Computed values

- LaPdCd(10$\bar{1}$0) surface (space group P$\bar{6}$2m, #189), slab thickness = 19.8 Å: MGGAC DOS near E$_F$ (about ±0.2 eV) 0.752 states/eV per atom